Calculated properties

Crystal & Case & Theory & Remark & Thermodynamic threshold (T = 0 K) [eV] \\
\hline
gas-phase ion-pair formation e⁻ + EtCOMe → CH3CO⁺ + C2H5⁻ + e⁻ & parent molecule: 2-butanone & PBE0-D3(BJ)//ωB97X-D3(BJ) & not checked against measurements & 10.87 \\
gas-phase DEA pathway of Rh(SiH3)(CO)2 with Rh(SiH3)(CO)⁻ as the ionic fragment and CO as the neutral fragment & - & CCSD(T)//ωB97X-D3(BJ) & not checked against measurements & 0.12 \\
the gas-phase ion-pair formation e⁻ + In(OH) → In⁺ + OH⁻ + e⁻ & - & PBE0-D3(BJ)//ωB97X-D3(BJ) & not checked against measurements & 8.12 \\
gas-phase DEA channel WCl2(OH) + e⁻ → WCl2 + OH⁻ & - & B2GP-PLYP-D3(BJ)//ωB97X-D3(BJ) & not checked against measurements; a ground state's spin is unsure & 3.17 \\
the gas-phase ion-pair formation e⁻ + Ge(NH2)3 → Ge(NH2)2⁺ + NH2⁻ + e⁻ & - & ωB97M-V//ωB97X-D3(BJ) & not checked against measurements & 9.41 \\
the gas-phase dissociative ionization e⁻ + SF2Br → SFBr⁺ + F + 2 e⁻ & - & CCSD(T)//ωB97X-D3(BJ) & not checked against measurements & 11.49 \\
dipolar dissociation (DD) channel e⁻ + CoF(CO)3 → F⁻ + [Co(CO)3]⁺ + e⁻ (gas phase) & - & B2GP-PLYP-D3(BJ)//ωB97X-D3(BJ) & not checked against measurements; a ground state's spin is unsure; spin-contaminated & 7.86 \\
gas-phase dissociative ionization e⁻ + Ga(NEt2)2 → Ga(NEt2) + NEt2⁺ (rearranged) + 2 e⁻ & - & r²SCAN-D4//ωB97X-D3(BJ) & not checked against measurements & 6.28 \\
the gas-phase dissociative ionization e⁻ + GaCl3(OMe2) → GaCl2(OMe2) + Cl⁺ + 2 e⁻ & - & r²SCAN-D4//ωB97X-D3(BJ) & not checked against measurements & 17.39 \\
gas-phase dissociative electron attachment e⁻ + MoCl4(NEt2) → MoCl4 + NEt2⁻ & - & PBE0-D3(BJ)//ωB97X-D3(BJ) & not checked against measurements & 1.22 \\
gas-phase dissociative ionization e⁻ + Nb(O)Me2 → NbMe2 + O⁺ + 2 e⁻ & - & ωB97M-V//ωB97X-D3(BJ) & not checked against measurements & 21.45 \\
reaction ReO2F(g) + e⁻ → ReO2(g) + F⁻(g) & - & CCSD(T)//ωB97X-D3(BJ) & not checked against measurements; some of this molecule's thresholds have a large triples correction & 2.69 \\
the gas-phase ion-pair formation e⁻ + Si(OMe)4 → Si(OMe)3⁺ + OCH3⁻ + e⁻ & - & r²SCAN-D4//ωB97X-D3(BJ) & not checked against measurements & 9.78 \\
appearance of F⁺ from gaseous WH2F4 under electron impact (co-products: WH2F3 + 2 e⁻) & - & B2GP-PLYP-D3(BJ)//ωB97X-D3(BJ) & not checked against measurements & 22.23 \\
the gas-phase dissociative electron attachment e⁻ + AsHF → AsH + F⁻ & - & PBE0-D3(BJ)//ωB97X-D3(BJ) & not checked against measurements & 0.92 \\
gas-phase dissociative electron attachment e⁻ + SiMe(OH)3 → SiMe(OH)2⁻ + OH & - & ωB97M-V//ωB97X-D3(BJ) & not checked against measurements & 4.71 \\
the gas-phase dissociative electron attachment e⁻ + Ru(EtCp)Et(CO)2 → Ru(EtCp)(CO)2 + C2H5⁻ & - & ωB97M-V//ωB97X-D3(BJ) & not checked against measurements & 2.44 \\
reaction SnClI3(g) + e⁻ → SnI3(g) + Cl⁻(g) & - & PBE0-D3(BJ)//ωB97X-D3(BJ) & not checked against measurements & -0.20 \\
gas-phase dissociative ionization e⁻ + SiMe3(SH) → SiMe3 + SH⁺ + 2 e⁻ & - & CCSD(T)//ωB97X-D3(BJ) & not checked against measurements & 14.38 \\
gas-phase dissociative ionization e⁻ + SiEt2Cl → SiEt2 + Cl⁺ + 2 e⁻ & - & r²SCAN-D4//ωB97X-D3(BJ) & not checked against measurements & 17.15 \\
dissociative electron capture by gaseous InH3(C2H4) to give InH2(C2H4)⁻ and atomic hydrogen & - & ωB97M-V//ωB97X-D3(BJ) & not checked against measurements & 1.96 \\
the gas-phase dissociative ionization e⁻ + SiH(NSi2H6) → SiH + NSi2H6⁺ (rearranged) + 2 e⁻ & - & ωB97M-V//ωB97X-D3(BJ) & not checked against measurements & 10.42 \\
the gas-phase dissociative electron attachment e⁻ + RuO2F2 → RuO2F⁻ + F & - & PBE0-D3(BJ)//ωB97X-D3(BJ) & not checked against measurements & 0.06 \\
the gas-phase dissociative electron attachment e⁻ + MoCl4(OtBu) → MoCl3(OtBu) + Cl⁻ & - & r²SCAN-D4//ωB97X-D3(BJ) & not checked against measurements & -0.97 \\